CsK<sub>2</sub>InBr<sub>4</sub> (I4/mmm), pressure: 4 GPa
functional: r2SCAN-L
average electron effective mass: 0.42 m₀

NiNb<sub>2</sub>O<sub>6</sub> (P-42<sub>1</sub>m)
functional: DFT-r2SCAN
remark: doubtful
average electron effective mass: 1.27 m₀

Mg4ZnS5 (R-3m)
functional: r2SCAN+D4
average electron effective mass: 0.38 m₀

C<sub>2</sub>H<sub>2</sub>N<sub>4</sub>O<sub>12</sub> (P2<sub>1</sub>/c), under biaxial strain of +2.4% in the (010) plane
functional: HSE06+D3(BJ)
remark: doubtful
average electron effective mass: 8.02 m₀

Mg<sub>2</sub>MoO<sub>5</sub> (Cmcm), pressure: 10 GPa
functional: TASK
average electron effective mass: 1.32 m₀

ordered Si<sub>0.75</sub>Ge<sub>0.25</sub>O<sub>2</sub> (I-42m)
functional: r2SCAN+D3(BJ)
average electron effective mass: 0.51 m₀

C16H22Br6F2N2Si (P-1)
functional: r2SCAN+rVV10
average electron effective mass: 2.21 m₀

CsRbSn<sub>2</sub>O<sub>3</sub> (R-3m), +1.2% [1-100]/[0001] shear strain
functional: DFT-PBEsol
average electron effective mass: 0.28 m₀

C<sub>4</sub>H<sub>8</sub>N<sub>2</sub>O<sub>2</sub>Se (P-1), pressure: 1.5 GPa
functional: r2SCAN+D3(BJ)
remark: doubtful
average electron effective mass: 3.49 m₀

C<sub>18</sub>H<sub>16</sub>Cl<sub>2</sub>N<sub>4</sub>O<sub>2</sub>Te<sub>2</sub> (P-1)
functional: r2SCAN+rVV10
average electron effective mass: 1.67 m₀

SnS2 (R-3m), at 4 GPa
functional: r2SCAN+D3(BJ)
average electron effective mass: 0.38 m₀

N2O (Pnma), at 6 GPa
functional: r2SCAN+D3(BJ)
remark: doubtful
average electron effective mass: 1.96 m₀

ordered Zr<sub>0.5</sub>Ti<sub>0.5</sub>GeO<sub>4</sub> (I-4), under biaxial strain of +1.2% in the (001) plane
functional: optB86b-vdW
remark: doubtful
average electron effective mass: 7.16 m₀

HRhS<sub>2</sub> (Pmn2<sub>1</sub>)
functional: r2SCAN+D3(BJ)
average electron effective mass: 0.34 m₀

In2B3N5 (I-4m2)
functional: SCAN+rVV10
average electron effective mass: 0.22 m₀

Hf<sub>3</sub>SnS<sub>5</sub>Se<sub>3</sub> (P3m1)
functional: DFT (LDA)
average electron effective mass: 0.49 m₀